{"compound": "ZnCu2GeTeSe3", "space_group": "Cm", "method": "PBEsol0", "computed band gap [eV]": 1.18}
{"compound": "Ti4In2CO", "space_group": "P-3m1", "method": "r2SCAN", "enthalpy of formation [eV per atom]": -1.13}
{"compound": "NbW2Mo2C5", "space_group": "P3m1", "method": "MACE-MPA-0 (machine-learned potential)", "remark": "without LO-TO splitting", "highest Γ-point phonon frequency [cm^-1]": 630}
{"compound": "BaSr2O3", "space_group": "Immm", "method": "HSE06", "computed minimum direct band gap [eV]": 3.942}
{"compound": "Cd3Zn3S2Se4", "space_group": "P3m1", "method": "PBEsol", "elastic stiffness c13 [GPa]": 41.16, "elastic stiffness c33 [GPa]": 112.5, "elastic stiffness c44 [GPa]": 17.37, "ν_H": 0.345, "v_L (polycrystal) [km s⁻¹]": 4.070, "v_t (polycrystal) [km s⁻¹]": 1.979}
{"compound": "LiZnCl3", "space_group": "Cmc21", "method": "HSE06+D3(BJ)", "remark": "without LO-TO splitting", "highest Γ-point phonon frequency [cm^-1]": 339}
{"compound": "CdI2-type vanadium(IV) telluride", "system": "-4.5% biaxial strain in the (0001) plane, other dimensions held", "method": "PBEsol+DMFT", "long-time d-shell moment in the paramagnet (maximum over sites) [μ_B]": 0.797, "highest instantaneous on-site magnetic moment of the d electrons [μ_B]": 2.082, "mass enhancement factor": 1.750}
{"compound": "VFePt2", "space_group": "P4/mmm", "method": "rev-vdW-DF2+SOC", "remark": "doubtful", "density of electronic states g(E) within roughly 0.2 eV on either side of the Fermi level [states/eV per atom]": 0.889, "maximum site-projected spin moment [μ_B]": 2.445, "maximum on-site orbital magnetic moment (absolute value) [μ_B]": 0.069}
{"compound": "CaCrMnP2", "space_group": "I-4m2", "method": "r2SCAN", "remark": "doubtful: it relaxed to a cell whose proportions differ from the given one's by over 8%", "total magnetic moment per atom [μ_B/atom]": 0.89}
{"compound": "TlPbFCl2", "space_group": "P21/m", "method": "r²SCAN+rVV10", "crystallographic density D_x [g/cm3]": 6.488, "average nearest-neighbor distance [Å]": 2.573, "unit cell dimension a [Å]": 7.712, "length of lattice vector b [Å]": 4.331, "lattice constant c [Å]": 7.954, "cell angle beta (conventional cell) [deg]": 104.9}
{"compound": "Zr6Cr3CuIr2", "space_group": "Cmmm", "method": "PBEsol", "total magnetic moment per atom [μ_B/atom]": 0.18}
{"compound": "La2PtAu", "space_group": "R-3m", "method": "HSE06", "atomic volume [Å³/atom]": 28.9}